First-principles data

rMS-RPBEl run on Ir1 Nb2 Ta2 [Fmmm, no. 69] finished: DOS near E_F (about ±0.4 eV) = 0.666 states/eV per atom
PBEsol run on Co3 Si1(101) surface [I4/mcm, no. 140], 6.0 Å slab finished: net magnetic moment μ = 0.85 Bohr magnetons per atom
r2SCAN run on H1 N1 Sr1(110) surface [I4mm, no. 107], 10.6 Å slab finished: E_vac − E_CBM = 1.02 eV
HSE06 run on Nb1 Ta4 Ti2(010) surface [P1̄, no. 2], 6.1 Å slab (remark: doubtful: it includes the strain energy of another functional's geometry) finished: surface energy per unit area = 2.58 J/m²
HSE06 run on zinc-blende InP [F-43m], Fe substituting for In, 1 in 16 (remark: doubtful: it includes the strain energy of another functional's geometry) finished: substitutional energy = 1.00 eV
r2SCAN run on Fe4 Ga1 Sc1 [F4̄3m, no. 216], Mn atom occupying a Fe lattice site, substitution level 1/16 finished: DOS near E_F (about ±0.4 eV) = 0.762 states/eV per atom, spin polarisation near the Fermi level = -34.19 %, total spin moment m_s of the cell = 36.69 μ_B, maximum site-projected spin moment = 3.231 μ_B
r2SCAN run on Ir2 Ni1 Sc3 [P3̄m1, no. 164], Co atom occupying an Ir lattice site (site 2 of 3), substitution level 1/12 finished: unit-cell parameter a = 4.514 Å, c-axis length = 11.04 Å, doped-site bond distance d_avg, averaged over the 8 nearest neighbours = 2.747 Å, ΔV_atom/V_atom = -0.508 %
HISS run on Ag1 W6(101̄0) surface [R3̄, no. 148], 3.4 Å slab finished: DOS near E_F (about ±0.2 eV) = 0.673 states/eV per atom
PET-MAD-S 1.6 (machine-learned potential) run on Cs1 H4 K1 Pd1 [I4̄m2, no. 119] finished: shear modulus (VRH average) = 4.59 GPa, VRH-averaged elastic modulus E = 12.39 GPa, elastic stiffness constant C11 = 18.23 GPa, elastic stiffness constant C12 = 11.56 GPa, elastic stiffness constant C13 = 9.57 GPa, elastic stiffness constant C33 = 25.94 GPa
HSEsol run on Pt1 Ru2 Sc3(110) surface [P4/mmm, no. 123], 9.1 Å slab finished: calculated VBM–CBM gap = 0.00 eV
MACE-MPA-0 (machine-learned potential) run on ordered CdSe₀.₂Te₀.₈ [I4̄m2, no. 119] finished: shear modulus (VRH average) = 11.95 GPa, VRH-averaged elastic modulus E = 32.10 GPa, elastic stiffness constant C11 = 54.13 GPa, elastic stiffness constant C12 = 17.91 GPa, elastic stiffness constant C13 = 29.50 GPa, elastic stiffness constant C33 = 43.95 GPa
HSE06 run on Ag4 Cu1 Zn5 [P4/mmm, no. 123] finished: calculated VBM–CBM gap = 0.00 eV